Task: estimate the MACE-MPA-0 (machine-learned potential) result for Hf<sub>2</sub>CrMn (Fm-3m) (-1% uniaxial strain along [111]).
Answer: volume 16.3 Å³/atom

Q: What does SevenNet-0 (machine-learned potential) give for Mg<sub>2</sub>FeTaN<sub>4</sub> (P2/m) (remark: not the ground state)?
A: The volume is 10.4 Å³/atom.

Q: What does HSE06+D3 give for rhombohedral Sb2Te3 (R-3m) (+2.25% shear strain between [1-100] and [0001])?
A: The calculated smallest direct gap is 0.370 eV, the energy relative to the unstrained cell is 1.017 meV/atom and the shear stress is 0.426 GPa.

Task: estimate the rVV10 result for C10H4N2S2 (P-1) (at 2 GPa) (remark: without LO-TO splitting).
Answer: highest zone-center phonon 3153 cm-1

Task: estimate the SevenNet-l3i5 (machine-learned potential) result for MnNi<sub>3</sub>Al<sub>2</sub> (P4/mmm).
Answer: formation energy -0.45 eV/atom

Q: What does r²SCAN+D4 give for C<sub>4</sub>H<sub>6</sub>O<sub>2</sub>Se<sub>2</sub> (P-1)?
A: The volume is 11.5 Å³/atom.

Q: What does r²SCAN+D3(BJ) give for SbO2IF8 (P21/c)?
A: The density is 4.380 g/cm³, the mean distance to the nearest neighbour is 1.839 Å, the β of the conventional cell is 101.0 °, the shortest distance from F to its first shell of neighbours is 1.825 Å and the longest distance from F to its first shell of neighbours is 1.875 Å.

Task: estimate the r²SCAN+SOC result for WAs (Cmcm).
Answer: formation energy 0.21 eV/atom

Task: estimate the HSE06+D3 result for C20H16Br2 (P-1) (+0.75% biaxial strain in the (001) plane).
Answer: electron effective mass 1.78 m_e

Q: What does DFT (PBEsol) give for Ga<sub>3</sub>Al<sub>5</sub>PAs<sub>7</sub> (Pm)?
A: The onset of strong absorption (10 per μm) is 2.256 eV, the reflectance at 589 nm is 36.88 %, the refractive index at 589 nm is 4.069, the extinction coefficient at 589 nm is 0.297, the refractive index at 193 nm is 1.144 and the extinction coefficient at 193 nm is 2.605.

Q: What does BEEF-vdW give for LiMnSbO (Pmma)?
A: The density of states within about 0.4 eV of the Fermi level is 0.249 states/eV per atom and the largest spin moment on one atom is 3.032 μB.

Task: estimate the DFT (PBEsol) result for BaSrPBr (R3m) (remark: without LO-TO splitting).
Answer: highest zone-center phonon 225 cm-1